At the DFT (PBEsol) level, AgSn2Sb (silver tin antimonide) (No. 166) (-1.5% biaxial strain in the (0001) plane, other dimensions held) shows a computed band gap of 0.0 eV.

At the DFT (PBEsol) level, Hf5Sb4 (hafnium antimonide) (No. 193) shows an elastic constant C33 of 226.6 GPa, an elastic constant C44 of 51.56 GPa, a Poisson's ratio (Hill average) of 0.307, a longitudinal speed of sound in a polycrystal of 4.004 km/s, a transverse speed of sound in a polycrystal of 2.113 km/s and an elastic Debye temperature of 254.6 K.

According to HSE06 hybrid DFT, the Fe-Pt-Ni compound Fe5Pt4Ni (No. 47) (+1.2% biaxial strain in the (001) plane) has a computed band gap of 0.0 eV.

According to DFT (PBEsol), the Mn-Sn compound Mn3Sn2 (No. 62) (-2.25% biaxial strain in the (001) plane) has a longest distance from Sn to its first shell of neighbours of 3.123 Å and a strain normal to the (001) plane of 1.647 %.

According to DFT (PBEsol), Pb7Se3Te4 (R-3m) (R-3m order with 43% unlike pairs) has a formation energy of -0.4 eV/atom.

At the DFT-LDA level, the Pt-Pd-Au compound PtPd2Au (No. 123) (+3% biaxial strain in the (001) plane) shows a volume of 15 Å³/atom.

According to MS-PBEl, SrHOCl (P63mc) (+1.5% biaxial strain in the (11-20) plane) has a mean electron effective mass of 0.44 m_e.

According to DFT (PBEsol), MgPb2ZnTe4 (magnesium lead zinc telluride) (No. 82) has a mean electron effective mass of 0.43 m_e.

At the DFT (PBEsol) level, CoNiAlSi2 (P2/c) shows a formation energy of -0.6 eV/atom.

According to r2SCAN meta-GGA, LiNbO3-type LiO3Ta (+2.25% shear strain between [0001] and [11-20]) has an energy relative to the unstrained cell of 1.580 meV/atom and a shear stress of 2.218 GPa.

According to DFT (PBEsol), La3PbN2 (I4/mmm) (on the lattice of La3SnN2) has a density of states within about 0.2 eV of the Fermi level of 0.592 states/eV per atom.

According to HSE06 hybrid DFT, HgAsP (R3m) (remark: doubtful) has a computed smallest direct gap of 1.421 eV.

At the r2SCAN meta-GGA level, Ta2GaC MAX phase (P63/mmc) (+1.5% uniaxial strain along [1-100]) shows a density of states within about 0.2 eV of the Fermi level of 0.374 states/eV per atom, an energy relative to the unstrained cell of 2.606 meV/atom and a uniaxial stress, positive in tension of 3.710 GPa.

According to PET-MAD-S 1.6+D3(BJ) (machine-learned potential), CS2 (No. 136) (remark: doubtful: it relaxed to a cell whose proportions differ from the given one's by over 8%) has a volume of 27 Å³/atom.

According to DFT (PBEsol), wurtz-stannite Cu2FeS4Si (spins up-down-up-down) has a net magnetic moment of 0.0 μB/atom.

According to DFT (PBEsol), Co4Fe (R-3m) has a volume of 11 Å³/atom.